{"compound": "ordered Mg0.5Zn0.5Se", "space_group": "Pmn2_1, no. 31", "system": "hole self-trapping", "method": "r2SCAN+rVV10", "remark": "no self-trapped carrier was found", "trapping energy [eV]": 0.00}
{"compound": "Cu2ZnSiTe2S2", "space_group": "C2, no. 5", "system": "small electron polaron", "method": "DFT (r2SCAN)", "remark": "no self-trapped carrier was found", "trapping energy [eV]": 0.00}
{"compound": "Ga2Te5 (digallium pentatelluride)", "space_group": "Cmc2_1, no. 36", "system": "hole self-trapping", "method": "r2SCAN+rVV10", "remark": "no self-trapped carrier was found", "trapping energy [eV]": 0.00}
{"compound": "C4H4BrN2NaO3", "space_group": "C2/c, no. 15", "system": "hole self-trapping", "method": "r2SCAN+rVV10", "trapping energy [eV]": 0.91, "level above valence band [eV]": 2.27, "distortion energy [eV]": 1.36}
{"compound": "Ba2Mg(BO3)2", "space_group": "R-3m, no. 166", "system": "small electron polaron", "method": "DFT (r2SCAN)", "trapping energy [eV]": 0.84, "level below conduction band [eV]": 2.91, "distortion energy [eV]": 2.07, "hopping barrier [eV]": 0.70}
{"compound": "hexagonal perovskite barium nickelate", "system": "small electron polaron", "method": "DFT (r2SCAN)", "trapping energy [eV]": 0.63, "level below conduction band [eV]": 1.53, "distortion energy [eV]": 0.90, "hopping barrier [eV]": 0.15}
{"compound": "yavapaiite-type BaGe(PO4)2", "system": "hole self-trapping", "method": "DFT (r2SCAN)", "trapping energy [eV]": 0.77, "level above valence band [eV]": 2.43, "distortion energy [eV]": 1.66, "hopping barrier [eV]": 0.09}
{"compound": "Cs3AsS4", "space_group": "Pnma", "system": "self-trapped hole", "method": "r2SCAN+rVV10", "trapping energy [eV]": 0.51, "level above valence band [eV]": 1.48, "distortion energy [eV]": 0.97}
{"compound": "chalcostibite CuSbS2", "space_group": "Pnma", "system": "self-trapped hole", "method": "r2SCAN+rVV10", "remark": "no self-trapped carrier was found", "trapping energy [eV]": 0.00}
{"compound": "orpiment (arsenic trisulfide)", "system": "small electron polaron", "method": "r2SCAN+rVV10", "remark": "no self-trapped carrier was found", "trapping energy [eV]": 0.00}
{"compound": "Cs2NaErCl6", "space_group": "Fm-3m", "system": "self-trapped hole", "method": "r2SCAN+rVV10", "trapping energy [eV]": 0.93, "level above valence band [eV]": 2.77, "distortion energy [eV]": 1.84}
{"compound": "Sr2InNbO6", "space_group": "P2_1/c, no. 14", "system": "small electron polaron", "method": "DFT (r2SCAN)", "trapping energy [eV]": 0.60, "level below conduction band [eV]": 1.59, "distortion energy [eV]": 0.99, "hopping barrier [eV]": 0.25}
{"compound": "wurtz-kesterite Ag2CdSnS4", "system": "hole self-trapping", "method": "r2SCAN+rVV10", "remark": "no self-trapped carrier was found", "trapping energy [eV]": 0.00}
{"compound": "AgBi4F13", "space_group": "I-4, no. 82", "system": "hole self-trapping", "method": "DFT (r2SCAN)", "trapping energy [eV]": 1.34, "level above valence band [eV]": 2.87, "distortion energy [eV]": 1.53}
{"compound": "Cd2SiAs4", "space_group": "Pnma, no. 62", "system": "small electron polaron", "method": "DFT (r2SCAN)", "remark": "no self-trapped carrier was found", "trapping energy [eV]": 0.00}
{"compound": "double perovskite Ba2ZnMoO6", "system": "small electron polaron", "method": "DFT (r2SCAN)", "trapping energy [eV]": 0.36, "level below conduction band [eV]": 1.18, "distortion energy [eV]": 0.82}
{"compound": "ordered Hg0.5Cd0.5Te", "space_group": "P-4m2, no. 115", "system": "hole self-trapping", "method": "r2SCAN+rVV10", "remark": "no self-trapped carrier was found", "trapping energy [eV]": 0.00}
{"compound": "RhTe6I3", "space_group": "R-3c, no. 167", "system": "hole self-trapping", "method": "r2SCAN+rVV10", "remark": "no self-trapped carrier was found", "trapping energy [eV]": 0.00}
{"compound": "CaAgScS3", "space_group": "P2_1/m, no. 11", "system": "hole self-trapping", "method": "DFT (r2SCAN)", "remark": "no self-trapped carrier was found", "trapping energy [eV]": 0.00}
{"compound": "Cu3Ga3Te4Se2", "space_group": "C2", "system": "self-trapped electron", "method": "r2SCAN+rVV10", "remark": "no self-trapped carrier was found", "trapping energy [eV]": 0.00}
{"compound": "Ba3As14", "space_group": "P2_1/c, no. 14", "system": "small electron polaron", "method": "r2SCAN+rVV10", "remark": "no self-trapped carrier was found", "trapping energy [eV]": 0.00}
{"compound": "Heusler Fe2TiSi", "system": "hole self-trapping", "method": "DFT (r2SCAN)", "remark": "no self-trapped carrier was found", "trapping energy [eV]": 0.00}
{"compound": "beta-barium hexafluorozirconate", "system": "hole self-trapping", "method": "DFT (r2SCAN)", "trapping energy [eV]": 2.06, "level above valence band [eV]": 5.11, "distortion energy [eV]": 3.05}
{"compound": "Sr3Ga4O9", "space_group": "P-1", "system": "self-trapped electron", "method": "DFT (r2SCAN)", "remark": "no self-trapped carrier was found", "trapping energy [eV]": 0.00}